Q: What does r²SCAN give for ordered SrZn2In0.5Al1.5 [P-4m2]?
A: The first-neighbor distance r(Zn–Al) is 2.56 angstrom, the first-neighbor distance r(Zn–In) is 2.72 angstrom and the first-neighbor distance r(Sr–Zn) is 3.35 angstrom.

Q: What does r²SCAN give for Ru2As3 [C2/m]?
A: The first-neighbor distance r(Ru–As) is 2.41 angstrom.

Task: estimate the r²SCAN+U result for RbLiNpBr6 [P-31c].
Answer: first-neighbor distance r(Li–Br) 2.77 angstrom, first-neighbor distance r(Np–Br) 2.78 angstrom and first-neighbor distance r(Rb–Br) 3.45 angstrom

Q: What does r²SCAN give for TaNi6Cu5 [P2/m]?
A: The first-neighbor distance r(Ni–Cu) is 2.45 angstrom, the closest Cu–Cu contact distance is 2.48 angstrom and the first-neighbor distance r(Ta–Ni) is 2.49 angstrom.

Q: What does r²SCAN give for Ba3Zn3Ga [C2/m]?
A: The first-neighbor distance r(Zn–Ga) is 2.62 angstrom, the closest Zn–Zn contact distance is 2.71 angstrom and the first-neighbor distance r(Ba–Zn) is 3.34 angstrom.

Q: What does r²SCAN give for MnCu6Zn [P-6m2]?
A: The closest Cu–Cu contact distance is 2.54 angstrom, the first-neighbor distance r(Cu–Zn) is 2.58 angstrom and the first-neighbor distance r(Mn–Cu) is 2.58 angstrom.

Task: estimate the r²SCAN result for Tl2UV2S6 [C2/m].
Answer: first-neighbor distance r(V–S) 2.43 angstrom, first-neighbor distance r(U–S) 2.62 angstrom and first-neighbor distance r(Tl–S) 3.15 angstrom

Q: What does r²SCAN+U give for La2MgFeO6 [C2/m]?
A: The first-neighbor distance r(Fe–O) is 1.86 angstrom, the first-neighbor distance r(Mg–O) is 2.02 angstrom and the first-neighbor distance r(La–O) is 2.34 angstrom.

Q: What does r²SCAN give for Cr4MnGa [C2/m]?
A: The closest Cr–Cr contact distance is 2.54 angstrom, the first-neighbor distance r(Cr–Mn) is 2.57 angstrom and the first-neighbor distance r(Mn–Ga) is 2.60 angstrom.

Task: estimate the r²SCAN result for ordered LaCu2As0.5P1.5 [P-4m2].
Answer: first-neighbor distance r(Cu–P) 2.31 angstrom, first-neighbor distance r(Cu–As) 2.43 angstrom and first-neighbor distance r(La–Cu) 3.17 angstrom

Task: estimate the r²SCAN+U result for BaMn2AmO5 [P4/mmm].
Answer: first-neighbor distance r(Mn–O) 2.02 angstrom, first-neighbor distance r(Am–O) 2.47 angstrom and first-neighbor distance r(Ba–O) 2.81 angstrom

Task: estimate the r²SCAN result for CaPt2ZnSi2 [P-3m1].
Answer: first-neighbor distance r(Pt–Si) 2.41 angstrom, first-neighbor distance r(Pt–Zn) 2.73 angstrom and first-neighbor distance r(Ca–Si) 3.19 angstrom